Computed values

We ran HSE06 on r²SCAN geometries on an In atom (bonded to 6 O; 3.02 Å from the defect) at an O vacancy holding two H (charge +2; as one H on metal and a hydroxyl; the missing O was bonded to 2 Ga and 1 Zn; nearest metals Ga at 1.9 Å, Ga at 1.9 Å, Zn at 2.6 Å, In at 3.6 Å and Ga at 3.8 Å) in amorphous InGaZnO4 of low density (5.24 g/cm³) (remark: such values missed their lab check, which had only other elements; a learned potential made the glass) and found that its ¹¹⁵In quadrupole coupling C_Q (eQV_zz/h) is -299 MHz.